Q: What does r2SCAN meta-GGA give for inverse trirutile Cr2WO6 [P42/mnm] (no spin) (remark: doubtful: it includes the strain energy of another functional's geometry)?
A: The energy relative to the FM-initialized state is 1787 meV per Cr atom.

Task: estimate the GGA-PBEsol result for B2CrZr2 [P4/mbm, no. 127] (non-spin-polarized) (remark: doubtful: it includes the strain energy of another functional's geometry).
Answer: energy relative to the FM-initialized state -9.31 meV per Cr atom

Task: estimate the PBEsol+U result for ZnCr2O2Se2 [Cm] (no spin) (remark: doubtful: it includes the strain energy of another functional's geometry).
Answer: energy relative to the FM-initialized state 1816 meV per Cr atom

Task: estimate the r2SCAN meta-GGA result for CaCr2O4 [Fd-3m] (no spin) (remark: doubtful: it includes the strain energy of another functional's geometry).
Answer: energy relative to the FM-initialized state 2452 meV per Cr atom

Task: estimate the GGA-PBE result for NiAs-type chromium monotelluride (non-spin-polarized) (remark: doubtful).
Answer: energy relative to the FM-initialized state 489.7 meV per Cr atom